| Formula | System | Method | Remark | Result |
|---|---|---|---|---|
| gaseous Si(CH3)2(N(CH3)2)(NHSiH2NHSiH2N(CH3)2) | - | ωB97X-D3(BJ) | - | dipole moment 1.31 D |
| Cr–Hg pair (neutral atoms, isolated) | lowest electronic state found, positive if the Hg end is positive | scalar-relativistic r2SCAN | - | dipole moment (2.2 Å apart) -0.18 D; dipole moment (2.4 Å apart) -0.22 D; dipole moment (2.6 Å apart) -0.23 D |
| an isolated pair of neutral Co and Tl atoms | lowest electronic state found, positive if the Tl end is positive | scalar-relativistic r2SCAN | - | dipole moment (1.4 Å apart) -0.53 D; dipole moment (1.5 Å apart) -0.22 D; dipole moment (1.6 Å apart) 0.75 D; dipole moment (1.8 Å apart) 0.98 D; dipole moment (2 Å apart) 0.76 D; dipole moment (2.2 Å apart) 0.55 D |
| As–Te pair (neutral atoms, isolated) | lowest electronic state found, positive if the Te end is positive | scalar-relativistic r2SCAN | - | dipole moment (0.8 Å apart) -0.89 D; dipole moment (0.9 Å apart) -0.20 D; dipole moment (1 Å apart) 0.29 D; dipole moment (1.1 Å apart) 0.53 D; dipole moment (1.2 Å apart) 0.65 D; dipole moment (1.3 Å apart) 0.72 D |
| gaseous RhH(CO)4 | - | ωB97X-D3(BJ) | - | dipole moment 0.74 D |
| gaseous Mo(CH2CHCH2)(CH3)(CO)2 | - | ωB97X-D3(BJ) | - | dipole moment 4.06 D |
| gaseous Pt(acac)(CH3) | acac: acetylacetonate | ωB97X-D3(BJ) | - | dipole moment 2.84 D |
| gaseous MoCp(CO)3 | name: tricarbonyl(cyclopentadienyl)molybdenum | ωB97M-V without VV10//ωB97X-D3(BJ) | - | dipole moment 3.56 D |
| gaseous VO(SiH3)Cl2 | - | ωB97X-D3(BJ) | a species has a lower, rearranged form | dipole moment 1.19 D |
| gaseous SiBr(OSiH3)3 | - | ωB97X-D3(BJ) | - | dipole moment 0.09 D |
| gaseous Ru(CO)4(PF3) | name: tetracarbonyl(trifluorophosphine)ruthenium | ωB97M-V without VV10//ωB97X-D3(BJ) | - | dipole moment 0.54 D |
| gaseous [GaH2(SH)]2 | - | PBE0-D3(BJ) | - | dipole moment 1.58 D; HOMO energy -8.03 eV; computed HOMO-LUMO gap 7.30 eV; zero-point energy 129.4 kJ/mol; standard entropy at 298 K 375 J/(mol K); harmonic wavenumber of the strongest infrared band 708 cm-1 |
| gaseous Ru(MeCp)(SiH3) | - | ωB97X-D3(BJ) | - | dipole moment 1.65 D |
| gaseous ReOF5 | name: pentafluorooxorhenium | ωB97M-V without VV10//ωB97X-D3(BJ) | - | dipole moment 1.52 D |
| gaseous Cu(Me-amd)2 | Me-amd: N,N'-dimethylacetamidinato | PBE0-D3(BJ) | - | dipole moment 0.01 D; HOMO energy -5.24 eV; computed HOMO-LUMO gap 4.14 eV; zero-point energy 684.3 kJ/mol; standard entropy at 298 K 594 J/(mol K); harmonic wavenumber of the strongest infrared band 1620 cm-1 |
| gaseous AuMe3(NH3) | - | PBE0-D3(BJ) | - | dipole moment 4.49 D; HOMO energy -6.08 eV; computed HOMO-LUMO gap 5.23 eV; zero-point energy 387.6 kJ/mol; standard entropy at 298 K 418 J/(mol K); harmonic wavenumber of the strongest infrared band 1193 cm-1 |
| gaseous FeF(CO)3 | name: tricarbonylfluoroiron | ωB97M-V without VV10//ωB97X-D3(BJ) | a ground state's spin is unsure | dipole moment 3.89 D |
| gaseous GaH3(AsH3) | name: (arsine)trihydridogallium | ωB97M-V without VV10//ωB97X-D3(BJ) | - | dipole moment 3.45 D |
| gaseous Mg(OEt) | name: ethoxomagnesium | ωB97M-V without VV10//ωB97X-D3(BJ) | - | dipole moment 1.87 D |
| gaseous Ge(NCO)4 | - | PBE0-D3(BJ) | - | dipole moment 0.02 D; HOMO energy -9.33 eV; computed HOMO-LUMO gap 7.86 eV; zero-point energy 145.4 kJ/mol; standard entropy at 298 K 506 J/(mol K); harmonic wavenumber of the strongest infrared band 2355 cm-1 |
| an isolated pair of neutral Ni and In atoms | lowest electronic state found, positive if the In end is positive | scalar-relativistic r2SCAN | - | dipole moment (0.3 Å apart) 1.39 D; dipole moment (0.35 Å apart) 0.97 D; dipole moment (0.4 Å apart) 1.65 D; dipole moment (0.45 Å apart) 1.43 D; dipole moment (0.5 Å apart) -0.87 D; dipole moment (0.6 Å apart) -0.23 D |
| gaseous LuO | name: lutetium monoxide | ωB97M-V without VV10//ωB97X-D3(BJ) | - | dipole moment 5.60 D |
| gaseous MoO(OH)Cl3 | - | ωB97X-D3(BJ) | - | dipole moment 2.53 D |
| gaseous RhCp(C4H6) | C4H6: butadiene | PBE0-D3(BJ) | - | dipole moment 0.81 D; HOMO energy -5.64 eV; computed HOMO-LUMO gap 5.32 eV; zero-point energy 454.5 kJ/mol; standard entropy at 298 K 388 J/(mol K); harmonic wavenumber of the strongest infrared band 814 cm-1 |
| gaseous SOF4 | name: thionyl tetrafluoride | ωB97M-V without VV10//ωB97X-D3(BJ) | - | dipole moment 1.22 D |
| Ne–Cl pair (neutral atoms, isolated) | lowest electronic state found, positive if the Cl end is positive | scalar-relativistic r2SCAN | - | dipole moment (2.6 Å apart) -0.22 D; dipole moment (2.8 Å apart) -0.13 D |
| an isolated pair of neutral Na and Sr atoms | lowest electronic state found, positive if the Sr end is positive | scalar-relativistic r2SCAN | - | dipole moment (3 Å apart) -0.28 D; dipole moment (3.25 Å apart) -0.38 D; dipole moment (3.5 Å apart) -0.45 D |
| gaseous GeCl4(CO) | - | PBE0-D3(BJ) | - | dipole moment 0.29 D; HOMO energy -9.61 eV; computed HOMO-LUMO gap 7.13 eV; zero-point energy 29.7 kJ/mol; standard entropy at 298 K 465 J/(mol K); harmonic wavenumber of the strongest infrared band 455 cm-1 |
| gaseous CF3CH2OH | name: 2,2,2-trifluoroethanol | ωB97M-V without VV10//ωB97X-D3(BJ) | - | dipole moment 1.76 D; mean static electronic polarizability 5.15 Å³ |
| gaseous CuCp(NMe3) | name: (cyclopentadienyl)(trimethylamine)copper | ωB97M-V without VV10//ωB97X-D3(BJ) | - | dipole moment 5.93 D |
| gaseous Al(C12H22N3)(Me)2 (C12H22N3 has SMILES CN(C)Cc1ccc(CNC(C)(C)C)[n-]1) | from the crystal with space group P21/c, 4 formula units per primitive cell | rev-vdW-DF2 | - | dipole moment 1.62 D; mean Al-N bond length 2.129 Å; mean Al-C bond length 1.989 Å |
| gaseous BCl2(OH2) | name: aquadichloroboron | ωB97M-V without VV10//ωB97X-D3(BJ) | - | dipole moment 4.48 D |